Simulation summary

When a self-trapped electron in MgS (space group R3m) is calculated with r²SCAN (remark: no self-trapped carrier was found), the energy gain of the trapped state over the delocalized state is 0.00 eV.

When a self-trapped hole polaron in TeSe3O (space group P1) is calculated with r2SCAN+rVV10 (remark: no self-trapped carrier was found), the energy gain of the trapped state over the delocalized state is 0.00 eV.

When a self-trapped hole polaron in ordered Mg0.5Cd0.5Te (space group R3m) is calculated with r2SCAN+rVV10 (remark: no self-trapped carrier was found), the energy gain of the trapped state over the delocalized state is 0.00 eV.

We ran r²SCAN on an excess electron self-trapped as a small polaron in AGS (AgGaS2) (space group Pna21) (remark: no self-trapped carrier was found) and found that its energy gain of the trapped state over the delocalized state is 0.00 eV.